monoclinic Ru$_2$OBr$_8$ (#12); r2SCAN+rVV10; calculated minimum direct band gap 0.56 eV
Cs3RbH4 (I4/mmm); HSE06; calculated minimum direct band gap 3.15 eV; calculated band gap in the presence of spin-orbit coupling 3.14 eV
Ba2ZnSb2 (Ibam); HSE06; calculated minimum direct band gap 0.99 eV; calculated band gap in the presence of spin-orbit coupling 0.57 eV; calculated direct band gap with SOC 0.79 eV
Li2PdF4 (P21/c); HSE06; calculated minimum direct band gap 2.99 eV; calculated band gap in the presence of spin-orbit coupling 2.95 eV